LAK on r2SCAN geometries predicts that an O atom (bonded to 2 In and 2 Zn at 2.00 to 2.25 Å) in amorphous InGaZnO4 quenched at 3 K/ps (pristine structure from quench run 4) (remark: such values missed their lab check; a learned potential made the glass) has a quadrupole coupling C_Q of ¹⁷O of 1.71 MHz.